transition-state theory on HSE06-D3(BJ)//r2SCAN+rVV10 with a ωB97M-V cluster correction run on β-Si3N4(0001) with 6.0 F and 6.0 NH per nm², etch step (*N)SiF3 + HF(g) + NH3(g) → *NH + NH3(g) + SiF4(g) (HF breaking the last Si-N back bond, with NH3 as the proton's relay; once the site has reacted with 2 HF), 1.50 nm² cell (remark: r2SCAN+rVV10 missed its lab check on barriers) finished: log10(k/s⁻¹) at 25 °C, from an intermediate = -5.8, log10(k/s⁻¹) at 250 °C, from an intermediate = 2.3, log10(k/s⁻¹) at 600 °C, from an intermediate = 6.6
transition-state theory on r2SCAN+rVV10 run on bare Ge(100), with buckled dimers (p(2×2)), reaction H2O → OH* + H* (dissociative adsorption), 1.28 nm² cell (remark: this method missed its lab check on barriers) finished: log10 k (s⁻¹) for barrier crossing from the adsorbed state, 300 °C = 6.5, log10 k (s⁻¹) for barrier crossing from the adsorbed state, 400 °C = 7.3
transition-state theory on rev-vdW-DF2//r2SCAN+rVV10 run on monoclinic HfO₂(001) ALD starting surface with 7.6 bridging hydroxyls (OH) per nm², reaction O-H* + Ta(NMe2)5 → O-Ta(NMe2)4* + HNMe2 (first ligand exchange), 1.06 nm² cell (remark: r2SCAN+rVV10 missed its lab check on barriers; crowded by its periodic images) finished: log10 k (s⁻¹) for barrier crossing from the adsorbed state, 100 °C = 8.9, log10 k (s⁻¹) for barrier crossing from the adsorbed state, 200 °C = 9.6, log10 k (s⁻¹) for barrier crossing from the adsorbed state, 300 °C = 10.0, log10 k (s⁻¹) for barrier crossing from the adsorbed state, 400 °C = 10.3
transition-state theory on RPBE//r2SCAN+rVV10 run on α-cristobalite SiO2(101) with 4.9 single silanols per nm², reaction O-Ge(OEt)3* + H2O → O-Ge(OH)(OEt)2* + EtOH (co-reactant's ligand exchange; following O-H* + Ge(OEt)4 → O-Ge(OEt)3* + EtOH; the grafted Ge is bonded to one O of the surface), 1.63 nm² cell (remark: r2SCAN+rVV10 missed its lab check on barriers; a higher saddle may lie on the way) finished: log10 k for the surface reaction of the adsorbed reactant (k in s⁻¹, 300 °C) = 2.6, log10 k for the surface reaction of the adsorbed reactant (k in s⁻¹, 400 °C) = 3.9
transition-state theory on HSE06-D3(BJ)//r2SCAN+rVV10 with a CCSD(T) cluster correction run on otherwise H-covered Si(001)-2×1 with rebonded SB steps, reaction CH3* + H* → CH4(g) (recombinative desorption) at the two atoms of the upper terrace's last dimer (Si-CH3 and Si-H), 4.73 nm² cell (remark: r2SCAN+rVV10 missed its lab check on barriers; a bare dimer is flat rather than buckled in some state) finished: log10 of k in 1/s for the activated step at a temperature of 400 °C = -9.3, log10 of k in 1/s for the activated step at a temperature of 600 °C = -4.1, log10 of k in 1/s for the activated step at a temperature of 800 °C = -0.8, log10 of k in 1/s for the activated step at a temperature of 1000 °C = 1.4
transition-state theory on HSE06-D3(BJ)//r2SCAN+rVV10 run on hydroxylated α-Al₂O₃(0001) surface with 15.3 nm⁻² of bridging OH, reaction O-H* + GeF4 → O-GeF3* + HF (first ligand exchange), 1.37 nm² cell (remark: r2SCAN+rVV10 missed its lab check on barriers; the products lie above the transition state) finished: log10(k/s⁻¹) for barrier crossing from an intermediate at 100 °C = 7.3, log10(k/s⁻¹) for barrier crossing from an intermediate at 200 °C = 8.5, log10(k/s⁻¹) for barrier crossing from an intermediate at 300 °C = 9.3, log10(k/s⁻¹) for barrier crossing from an intermediate at 400 °C = 9.9